Calculations on RhPt2Bi4 [C2/m] with r2SCAN yield a worst-axis resistivity scaling figure of merit ρ$_{0}$ × λ of 25.6 ×10⁻¹⁶ Ω m². Calculations on Y3Zn4Al7 [C2/m] with r2SCAN yield a worst-axis resistivity scaling figure of merit ρ$_{0}$ × λ of 25.3 ×10⁻¹⁶ Ω m². Calculations on MgNiGe$_{2}$ [P4/nmm, no. 129] with r2SCAN yield a worst-axis resistivity scaling figure of merit ρ$_{0}$ × λ of 48.0 ×10⁻¹⁶ Ω m². Calculations on PrCuSb$_{2}$ [P4/nmm, no. 129] with r2SCAN yield a worst-axis resistivity scaling figure of merit ρ$_{0}$ × λ of 92.8 ×10⁻¹⁶ Ω m². Calculations on La$_{2}$Mg$_{4}$IrCu [Amm2, no. 38] with r2SCAN yield a worst-axis resistivity scaling figure of merit ρ$_{0}$ × λ of 55.4 ×10⁻¹⁶ Ω m². Calculations on BaMg$_{2}$Ag$_{2}$In$_{2}$ [R-3m, no. 166] with r2SCAN yield a worst-axis resistivity scaling figure of merit ρ$_{0}$ × λ of 67.7 ×10⁻¹⁶ Ω m². With r2SCAN, we obtain for Ce$_{2}$Rh$_{3}$Be [R-3m, no. 166] a worst-axis resistivity scaling figure of merit ρ$_{0}$ × λ of 22.8 ×10⁻¹⁶ Ω m² and a current spin polarization of -22 %. With r2SCAN, we obtain for Ca$_{2}$Pd$_{3}$Pt [R-3m, no. 166] a worst-axis resistivity scaling figure of merit ρ$_{0}$ × λ of 17.0 ×10⁻¹⁶ Ω m². With r2SCAN, we obtain for CuIr₂YB [No. 123] a worst-axis resistivity scaling figure of merit ρ$_{0}$ × λ of 34.5 ×10⁻¹⁶ Ω m². With r2SCAN, we obtain for FeCu$_{5}$Al$_{2}$ [P4/mmm, no. 123] a worst-axis resistivity scaling figure of merit ρ$_{0}$ × λ of 13.5 ×10⁻¹⁶ Ω m² and a current spin polarization of 63 %. Calculations on Ti2Pd5Pt5 [C2/m] with r2SCAN yield a worst-axis resistivity scaling figure of merit ρ$_{0}$ × λ of 17.8 ×10⁻¹⁶ Ω m². With r2SCAN, we obtain for Tm5Si3C [P63/mcm] a worst-axis resistivity scaling figure of merit ρ$_{0}$ × λ of 52.3 ×10⁻¹⁶ Ω m². With r2SCAN, we obtain for Sr3Ag2Au3 [Cmcm] a worst-axis resistivity scaling figure of merit ρ$_{0}$ × λ of 52.0 ×10⁻¹⁶ Ω m². Calculations on MgZr$_{6}$In [P4/mmm, no. 123] with r2SCAN yield a worst-axis resistivity scaling figure of merit ρ$_{0}$ × λ of 18.5 ×10⁻¹⁶ Ω m². With r2SCAN, we obtain for HfRh$_{4}$In$_{3}$ [I4/mmm, no. 139] a worst-axis resistivity scaling figure of merit ρ$_{0}$ × λ of 27.6 ×10⁻¹⁶ Ω m². With r2SCAN, we obtain for SrZrPt$_{2}$Zn$_{2}$ [P-3m1, no. 164] a worst-axis resistivity scaling figure of merit ρ$_{0}$ × λ of 33.2 ×10⁻¹⁶ Ω m². With r2SCAN, we obtain for Y$_{3}$Ga$_{2}$Si$_{3}$ [Cmcm, no. 63] a worst-axis resistivity scaling figure of merit ρ$_{0}$ × λ of 34.1 ×10⁻¹⁶ Ω m². With r2SCAN, we obtain for Zn$_{8}$Al [I4/mmm, no. 139] a worst-axis resistivity scaling figure of merit ρ$_{0}$ × λ of 13.5 ×10⁻¹⁶ Ω m². With r2SCAN, we obtain for Y$_{2}$Au$_{5}$Ga$_{3}$ [Cmc2$_{1}$, no. 36] a worst-axis resistivity scaling figure of merit ρ$_{0}$ × λ of 41.5 ×10⁻¹⁶ Ω m². Calculations on CaNi$_{2}$Zn$_{9}$ [P6/mmm, no. 191] with r2SCAN yield a worst-axis resistivity scaling figure of merit ρ$_{0}$ × λ of 15.0 ×10⁻¹⁶ Ω m². Calculations on MgCo$_{6}$Ge$_{6}$ [Immm, no. 71] with r2SCAN yield a worst-axis resistivity scaling figure of merit ρ$_{0}$ × λ of 61.7 ×10⁻¹⁶ Ω m². With r2SCAN, we obtain for YRe$_{4}$B$_{4}$ [P4$_{2}$/nmc, no. 137] a worst-axis resistivity scaling figure of merit ρ$_{0}$ × λ of 34.8 ×10⁻¹⁶ Ω m². With r2SCAN, we obtain for TaFe$_{2}$Pd$_{8}$ [C2/m, no. 12] a worst-axis resistivity scaling figure of merit ρ$_{0}$ × λ of 22.5 ×10⁻¹⁶ Ω m² and a current spin polarization of 27 %. Calculations on Sr2Pd2Zn [Immm] with r2SCAN yield a worst-axis resistivity scaling figure of merit ρ$_{0}$ × λ of 21.0 ×10⁻¹⁶ Ω m².